Calculated properties

Compound & System & Method & Remark & Smallest separation between an Hf atom of the molecule and an H atom of an inhibitor [Å] & Hf height of the precursor above the pristine layer's top heavy atom [Å] & Total Bader charge of the adsorbed molecule [e] \\
\hline
bare (0001) face of ruthenium & HfCl4 adsorbed on a full inhibitor layer of 3-hexyne (bound by hexyne → C6H9* + ½ H2; 3.2 per nm²), less one molecule per cell,, lateral cell area: 1.57 nm² & r2SCAN+rVV10 & it binds more strongly between the inhibitors & 3.23 & 2.5 & 0.00 \\
disordered RuO2 layer on Ru(0001), with 3.8 OH per nm² (a model of ruthenium's native oxide) & tetrakis(dimethylamido)hafnium adsorbed on a full inhibitor layer of (dimethylamino)trimethylsilane (bound by SiMe3(NMe2) + H* → SiC3H9* + C2H7N; 2.5 per nm²), lateral cell area: 1.57 nm² & r2SCAN+rVV10 & one patch of a glass that a learned potential made & 3.21 & 2.9 & 0.14 \\
amorphous HfO2 with 6.7 OH per nm² & (cyclopentadienyl)tris(dimethylamido)hafnium adsorbed on a full inhibitor layer of ethanethiol (bound by EtSH + OH* → C2H5S* + H2O; 3.3 per nm²), 1.19 nm² cell & r2SCAN+rVV10 & one patch of a glass that a learned potential made & 2.89 & 1.8 & 0.03 \\
bare (0001) face of cobalt & HfCl4 adsorbed on a full inhibitor layer of butanethiol (bound by BuSH → C4H9S* + ½ H2; 6.1 per nm²), lateral cell area: 1.47 nm² & r2SCAN+rVV10 & - & 2.89 & 3.6 & -0.01 \\